Computed values

At the r2SCAN level, Y diffusion along the (10-12)[1-210] symmetric tilt grain boundary in hcp Ru (remark: this method missed its lab check) shows a diffusion barrier of the Y_RuV_Ru pair along [1-210] of 2.61 eV and a diffusion barrier of the Y_RuV_Ru pair along [10-1-1] of 3.92 eV.